Calculated properties

formula & space group & system & theory & result & experimental value \\
\hline
Te3MoO12 & R-3 & - & PBE & average volume per atom 13 Å^3/atom & - \\
ordered Rb3OCl0.5I0.5 & No. 123 & - & MACE-MPA-0 (machine-learned potential) & C44 9.62 GPa & - \\
cubic PbZrO3 & No. 221 & started as Pmmm & PBE & density 7.843 g/cm^3; ⟨d_NN⟩ 2.266 angstrom; unit-cell parameter a 4.186 angstrom; minimum Pb–neighbor distance d_min 2.960 angstrom & density 7.9826 g/cm³ (cubic perovskite, 520 K, X-ray density from lattice constant), a = 4.16 Å (cubic perovskite, paraelectric, 523 K) \\
Ge2Si & I-4m2 & -2% biaxial strain in the (110) plane & GFN1-xTB (tight binding) & average volume per atom 23 Å^3/atom & - \\
ordered RbCl0.5Br0.5 & No. 123 & +3% biaxial strain in the (001) plane, other dimensions held & PBE & static relative permittivity 14 & - \\
Cs2RbBiH6 & No. 225 & - & r2SCAN & average volume per atom 24 Å^3/atom & - \\
Mo3Ag & No. 10 & +3% uniaxial strain along [100], other dimensions held & EAM (force field) & strain energy E_s 13.96 meV per atom; axial stress under uniaxial loading (tensile positive) 8.918 GPa & - \\
TiSiO4 & P2 & - & SevenNet-l3i5+D3(BJ) (machine-learned potential) & average volume per atom 15 Å^3/atom & - \\